Compound	Symmetry	Case	Theory	Remark	Result
barium manganese platinum oxide BaMnPtO6	P312	neutral barium vacancy defect, 54 atoms per supercell, pure elements as reference	SCAN+rVV10	doubtful: it includes the strain energy of another functional's geometry	ΔE_f 10.7 eV
KLuO2	R-3m	-	DD-r²SCANH	-	calculated widest band gap in the vicinity of the Fermi level 6.939 eV; calculated highest occupied to lowest unoccupied eigenvalue gap 6.939 eV
SrMg7Al5	Cm	-	rSCAN	-	electronic density of states near the Fermi level (within about 0.4 eV) 0.369 states/eV per atom
Ba-Sr-Ag compound Ba2SrAg	R3m	(11-20) facet, thickness t = 9.0 Å	HSE06	-	WF 2.4 eV
V2WFe4Ga	Pmmm	-	r2SCAN	doubtful	bulk modulus 150 GPa
barium iridium tin silicide Ba2Ir2SnSi	P4mm	antimony substituting for tin, sublattice concentration 1/4	HISS	-	electronic density of states near the Fermi level (within about 0.4 eV) 0.462 states/eV per atom
Ni-Pd-Cu compound NiPd7Cu2	Amm2	-	r2SCAN	doubtful	mixing energy relative to Pd4Cu and Ni4Cu in the I4/mmm structure -2.525 meV per atom
Zr3Ge3N8	Imm2	neutral lithium interstitial, 28 atoms per supercell, pure elements as reference	rMS-RPBEl	doubtful: it includes the strain energy of another functional's geometry	ΔE_f -0.5 eV
cadmium mercury oxide Cd4HgO5	C2/m	(100) facet, thickness t = 4.8 Å	PBEsol	-	CBM depth below vacuum 4.5 eV
Ti2N2S	Cmc21	(010) facet, thickness t = 8.9 Å	HSE06	-	surface energy per unit area 1.2 J/m2
lithium copper bromide Li4CuBr5	R3m	chlorine substituting for bromine (site 3 of 5), sublattice concentration 1/15	BLYP	doubtful: it includes the strain energy of another functional's geometry	ΔE_sub -0.3 eV
In2GeS	I-42d	(110) facet, thickness t = 8.5 Å	TASK	-	E_vac − E_VBM 5.0 eV
indium gallium aluminum nitride InGaAl3N5	Cm	-	HISS	-	calculated widest band gap in the vicinity of the Fermi level 3.953 eV; calculated highest occupied to lowest unoccupied eigenvalue gap 3.953 eV
cubic titanium trialuminide	-	-	r²SCAN+SOC	-	electronic density of states near the Fermi level (within about 0.4 eV) 0.502 states/eV per atom
CrP2 (chromium diphosphide)	-	(100) surface slab, ~7 Å thick, outermost Cr replaced by Mo	BEEF-vdW	-	WF 4.7 eV
Hf-Zr-W-Ag compound HfZrW2Ag2	Imma	-	PBEsol	-	polycrystalline shear wave velocity 2.237 km/s; elastic-constant Debye temperature T_D 286.9 K
CaSr2BN3	P4/mmm	-	SCAN+rVV10	-	effective mass of electrons 0.32 mₑ
IrCoNiAl3	Amm2	-	PBEsol	-	electronic density of states near the Fermi level (within about 0.2 eV) 0.524 states/eV per atom; spin polarization near E_F -4.80 %; highest spin moment of any atom 0.259 μB
Ti-Ir-Al compound TiIr2Al	I4/mmm	silver substituting for iridium, sublattice concentration 1/16	r2SCAN	doubtful	lattice parameter c 6.785 Å
BaTaRuAs2	I-4m2	-	r2SCAN	-	electronic density of states near the Fermi level (within about 0.4 eV) 0.476 states/eV per atom
hafnium indium antimonide Hf10In3Sb3	P-62m	gallium substituting for indium, sublattice concentration 1/6	PET-OMat-S (machine-learned potential)	-	ΔE_sub -0.9 eV
niobium tungsten sulfide NbWS4	R3m	neutral sulfur vacancy defect (site 7 of 8), 36 atoms per supercell, pure elements as reference	r²SCAN+D3(BJ)	-	ΔE_f 3.9 eV
Sr-Sn-Bi compound Sr4Sn2Bi5	P-1	neutral bismuth vacancy defect (site 3 of 3), 33 atoms per supercell, pure elements as reference	PET-OMat-S (machine-learned potential)	doubtful: it relaxed to a cell whose proportions differ from the given one's by over 8%	ΔE_f 0.6 eV
calcium yttrium palladium boride CaYPd8B2	P-31m	neutral palladium vacancy defect (12-fold site), 36 atoms per supercell, pure elements as reference	TM	doubtful: it includes the strain energy of another functional's geometry	ΔE_f 1.9 eV
Ca-Sc-Pt-Al compound CaScPt2Al	I-4m2	neutral hydrogen interstitial, 25 atoms per supercell, pure elements as reference	MACE-MPA-0 (machine-learned potential)	-	ΔE_f -0.1 eV
Ta-Nb-Au compound Ta3Nb2Au	P4/mmm	-	r²SCAN-L	doubtful: it includes the strain energy of another functional's geometry	ΔH_f 0.0 eV atom⁻¹
calcium platinum antimonide CaPtSb	Pnma	-	optB86b-vdW	-	electronic density of states near the Fermi level (within about 0.4 eV) 0.390 states/eV per atom
Ca-Au-Zn compound CaAu3Zn3	P63/m	(0001) facet, thickness t = 4.2 Å	HSE12	doubtful	calculated electronic band gap 0.4 eV
Zn4AuP7	P1	far pair	PET-OMat-S (machine-learned potential)	-	E(pair) − E(isolated defects) 0.043 eV
Sn4S5SeTe2	Pm	-	r²SCAN+D3(BJ)	-	unit cell dimension a 6.540 Å; b-axis lattice constant 3.778 Å; lattice parameter c 12.46 Å
Al3In2P2As3	Cm	-	r2SCAN	-	calculated widest band gap in the vicinity of the Fermi level 1.094 eV; calculated highest occupied to lowest unoccupied eigenvalue gap 1.094 eV
SrCa3O4	Pm-3m	K substituting for Sr, 1 in 4	PBEsol	-	total magnetic moment per cell 1 μB; highest spin moment of any atom 0.129 μB